GaS, two-dimensional (2D) nanosheet, uniaxial Δa/a0 = +1.6%, with a the shortest lattice vector by SCAN -> valence band maximum below the vacuum level 6.47 eV
K2NaMnAs2 in Ibam by PBE -> cell volume per atom 28.3 Å^3/atom
Bi3Se4 in R-3m, uniaxially strained by +0.8% along [11-20] by PBE+D3(BJ) -> unit-cell parameter c 37.00 Å, density 7.912 g/cm3, mean nearest-neighbour distance 2.899 Å, shortest Bi–neighbor distance in the first coordination shell 2.849 Å, longest Bi bond length in the first coordination shell 3.153 Å, strain averaged over the two transverse directions -0.461 %; vs experiment: unstrained Bi3Se4 (R-3m): a = 4.29, c = 41.1 Å
Ge2CO6 in C222, in the Si2CO6 lattice by LDA -> effective mass of electrons 0.54 m_0
Pb2TiSnO6 in P4/mmm, at 5 GPa by PBE -> calculated band gap Eg 1.82 eV
CaTi2Sn2 in P4/nmm by SevenNet-0 (machine-learned potential) -> min. optical phonon freq. at Γ (imag. as negative) 37.36 1/cm
TiNiCu2Al8 in P422 by RPBE -> average DOS within approximately ±0.4 eV of the Fermi level 0.439 states/eV per atom
LaZnPO in P4/nmm, +1% (100) biaxial strain by LDA -> effective mass of electrons 0.25 m_0
GeS, two-dimensional (2D) nanosheet, uniaxial Δa/a0 = -0.75%, with a the shortest lattice vector by PBE (remark: doubtful) -> b-axis lattice constant 4.567 Å
Ti2GeSi3 in C2 by vdW-DF-cx -> average DOS within approximately ±0.2 eV of the Fermi level 0.364 states/eV per atom
Nb3MoRu5Co3 in Pmm2, uniaxially strained by +2% along [001] by PBE -> longest Nb bond length in the first coordination shell 2.952 Å, strain averaged over the two transverse directions -0.692 %
GeSi7 in Pm, +2.4% [001] uniaxial strain, lateral dimensions fixed by B3PW91 -> calculated smallest valence-to-conduction band gap at the same k-point 1.637 eV